Simulation summary

1. the reaction Rh(acac)(cod)* + O* → Rh(CH3C(O)CHC(CH2)O)(cod)* + OH* on Rh(211), acac: acetylacetonate, cod: 1,5-cyclooctadiene: RPBE//rev-vdW-DF2 (remark: the barrier may be too low, as DFT didn't follow the whole path; the barrier may be far too high, as the path may not begin at the reactant's lowest pose) barrier height from the separately adsorbed reactants 1.27 eV
2. the reaction CH2NH2* → CHNH2* + H* on Si-terminated Mo5Si3(110): harmonic transition-state theory on rev-vdW-DF2 (remark: this method missed its lab check on barriers) decadic logarithm of the forward rate coefficient in s⁻¹ at 200 °C 4.5, decadic logarithm of the forward rate coefficient in s⁻¹ at 300 °C 5.8, decadic logarithm of the forward rate coefficient in s⁻¹ at 400 °C 6.8, common logarithm of the rate constant of the back reaction in s⁻¹ per site, at 300 °C and unit coverages 5.3
3. Al2O3 on (0001)-oriented GaN, Ga atom (bonded to 1 O at 1.91 Å and 3 N at 1.93 to 1.94 Å; bonded to the added O; 1.7 Å into the GaN from the interface at the N face (000-1) of GaN) at an N dangling bond (backed by three Ga) with O in place of the N (charge 0; 1.2 Å into the GaN from the interface at the N face (000-1) of GaN) in a stack: PBEsol ΔSCF on HSE06 geometries (remark: atoms' shifts narrowly missed their lab check; one small model of the interface; the glass has partly ordered) change in the same atom's Ga 2p binding energy on introducing the defect 0.17 eV, Ga 2p binding-energy shift excluding final-state screening, vs. the same atom with no defect 0.07 eV, core-hole screening contribution to the Ga 2p shift with respect to the same atom in the absence of the defect 0.10 eV
4. zinc-blende GaP (F-43m), Mg on Ga's site next to Si on Ga's site, charge 0, Cs symmetry, further mode above the host's phonon bands: the highest of 3, largest on a Mg with 4 P as neighbours: r2SCAN harmonic frequency ω 420 cm⁻¹
5. a single Mn adatom at an A step (with a square microfacet) of Pt(111): r2SCAN+rVV10 (remark: this method missed its lab check on metal adatoms; the slab's magnetism may be an artefact) ΔE_ads at the bottom of the step, from the free atom (negative for exothermic adsorption) -5.145 eV
6. ZB gallium arsenide, complex formed by substitutional zinc on the gallium site and an arsenic-site vacancy, Q = +1, S = 1/2, point group ~Cs: HSE06 (remark: this charge is never the stable one) integrated spin density summed over all As sites 0.25 electrons, integrated spin density summed over all Ga sites 0.70 electrons, integrated spin density summed over all Zn sites 0.04 electrons
7. gaseous Ga(OH), name: hydroxogallium: binary-encounter-Bethe (BEB) theory on G0W0 levels//ωB97X-D3(BJ) (remark: this method missed its lab check) peak total electron-impact ionisation cross-section 5.47 Å²
8. thermal ALD of W on W(110) from WH2Cp2, then O2, then NH3, doses: 10 Pa for 2 s then 100 Pa for 10 s then 100 Pa for 10 s, with 5 s purges: a mean-field microkinetic model on optB88-vdW//rev-vdW-DF2 (worse than guessing on published processes) (remark: this model missed its lab check; the precursor already loosens a ligand as it lands; the model has no sink for the precursor's carbon, so any that stays limits growth; saturation is unsure, as dense layers rebuild the surface; no growth of W, with solid W17O47 favoured; that may be false, as this functional puts deposition too far uphill) net W atom uptake per ALD cycle at 100 °C 0.00 atoms/nm², net W atom uptake per ALD cycle at 200 °C 0.00 atoms/nm²